InFBrI in R3m; BEEF-vdW (remark: doubtful); hole mass (harmonic mean over directions) 0.720 m_e
Cu3KRb2Cl6 in C2/m; DFT (PBEsol); volume 38.1 Å³/atom
AgMgCa4 in P4/mmm; MACE-MPA-0 (machine-learned potential); lowest optical phonon at the zone centre (negative if imaginary) 54.78 cm⁻¹
W3Ge in P4/mmm; HISS; density of states within about 0.2 eV of the Fermi level 0.476 states/eV per atom; mean Fermi velocity 6.021 10⁵ m/s
Au4BC in P4/mmm; OFR2; volume 14.9 Å³/atom
HgLi2SiTe4 in I-42m; WC; calculated band gap 0.91 eV
Sn2BeMgP2As2 in P1, +1% biaxial strain in the (001) plane; HSE06 hybrid DFT; volume 23.7 Å³/atom
Al2Pt5La in I4/mmm; DFT (PBEsol); elastic constant C33 228.4 GPa; elastic constant C44 59.74 GPa; Poisson's ratio (Hill average) 0.367; longitudinal speed of sound in a polycrystal 4.048 km/s; transverse speed of sound in a polycrystal 1.856 km/s; elastic Debye temperature 245.7 K
AuAg3Te2 in R32; DFT (PBEsol); hole mass (harmonic mean over directions) 0.644 m_e; elastic constant C11 81.17 GPa; elastic constant C12 65.21 GPa; elastic constant C13 19.59 GPa; elastic constant C33 77.29 GPa
WV2 in Fd-3m; optB86b-vdW; density of states within about 0.2 eV of the Fermi level 0.563 states/eV per atom
Hg5Se3Te2 in R3m; PET-OMAD-S (machine-learned potential); bulk modulus 45 GPa
Cr3Sr2As2O2 in I-4m2, -3% biaxial strain in the (001) plane, other dimensions held; HSEsol; magnetic moment 0.34 μB/atom
CoWZrSi2 in I-4m2; AM05; volume 14.9 Å³/atom
Y4SrBaO8 in F-43m; WC; formation energy -3.51 eV/atom
Ca3YSc2Pt6 in C2; DFT (PBEsol); density of states within about 0.4 eV of the Fermi level 0.499 states/eV per atom; shear modulus (Hill average) 30.66 GPa; Young's modulus (Hill average) 82.41 GPa; highest zone-centre vibration of the computed cell 234.8 cm⁻¹; energy of mixing from CaYPt2 and CaScPt2 in the Amm2 structure 2.372 meV/atom; Poisson's ratio (Hill average) 0.344
Rh3TiY2 in P4/mmm; r2SCAN meta-GGA; volume 18.1 Å³/atom
BeMgSbH in P3m1; DFT-LDA; calculated band gap 0.00 eV
Ni4LaSr in F-43m; PET-OMat-S (machine-learned potential); lowest optical phonon at the zone centre (negative if imaginary) 101.1 cm⁻¹
Mg2GeSiAs4 in I-42m; r2SCAN meta-GGA (remark: without LO-TO splitting); highest zone-center phonon 399 cm-1
double perovskite HoBa2SbO6, -1.5% biaxial strain in the (001) plane; DFT (PBEsol) (remark: not the ground state; doubtful: the cells may be in different spin or electronic states, so their differences needn't come from the stated change); calculated band gap 0.44 eV
BaSr in Cmmm; MACE-MPA-0 (machine-learned potential); lowest optical phonon at the zone centre (negative if imaginary) 23.98 cm⁻¹
AlZnBO4 in I-4, +1.6% biaxial strain in the (001) plane; vdW-DF-cx; volume 10.3 Å³/atom
PtTaSe3Te in Cm, -3.6% biaxial strain in the (100) plane, other dimensions held; r²SCAN+D3(BJ) (remark: without LO-TO splitting); highest zone-center phonon 268 cm-1
V2TiC2 in R-3m; SevenNet-l3i5 (machine-learned potential); bulk modulus 144 GPa